Task: estimate the r2SCAN+rVV10 result for CsMnUS3 (space group Cmcm).
Answer: formation energy from the elements -1.59 eV per atom

Q: What does r2SCAN give for RhTaO4 (rhodium tantalum oxide) (space group P2/c)?
A: The formation energy from the elements is -2.16 eV per atom.

Task: estimate the r2SCAN+rVV10 result for CsLi2SeBr (space group I4mm).
Answer: formation energy from the elements -1.61 eV per atom

Q: What does r2SCAN+U give for Fe2Al9Si4O24 (space group C2/m)?
A: The formation energy from the elements is -3.10 eV per atom.

Q: What does r2SCAN+U+rVV10 give for Rb3CaCr2Br9 (space group P-3m1)?
A: The formation energy from the elements is -1.63 eV per atom.

Q: What does r2SCAN give for Ta2Mn3Co intermetallic (space group R-3m)?
A: The formation energy from the elements is -0.12 eV per atom.

Q: What does r2SCAN give for NdYS3 (neodymium yttrium sulfide) (space group Pnma)?
A: The formation energy from the elements is -2.40 eV per atom.

Q: What does r2SCAN give for Hf4RhAg intermetallic (space group P4/mmm)?
A: The formation energy from the elements is -0.38 eV per atom.